a-InGaZnO4 at a low density of 5.53 g/cm³, O atom (bonded to 1 In, 1 Ga and 1 Zn at 1.83 to 2.07 Å), sample 6, generated by quenching, no defect introduced; HSE06 on r2SCAN geometries (remark: such values missed their lab check; a learned potential made the glass); quadrupole coupling C_Q of ¹⁷O: 5.37 MHz
alpha-quartz SiO2 (space group P3_221), K at an interstitial site, overall spin moment 0 μB when the defect charge is +1, 1 μB when it is 0; HSE06 + one-dimensional multiphonon theory (remark: one charge is never the lowest (negative U); one vibration describes it poorly; from an extrapolated curve; other routes probably dominate; such values missed their lab check badly, and real capture can be far faster); direct multiphonon capture cross-section at 300 K (electron capture at charge +1): 3.2e-24 cm²; direct multiphonon capture cross-section at 450 K (electron capture at charge +1): 1.7e-20 cm²; direct multiphonon capture coefficient at 300 K (electron capture at charge +1): 5.4e-17 cm³/s